Computed values

Within the RPA on formation and cohesion (on r2SCAN's orbitals), BaSrIn4 (P-6m2) (remark: from fcc In) is found to have a formation energy by the RPA of -0.53 eV per atom.
Ni3ScF15 (R32) was studied in the RPA on formation and cohesion (on r2SCAN's orbitals), where its formation energy by the RPA equals -1.86 eV per atom and its cohesive energy by the RPA equals 3.31 eV per atom.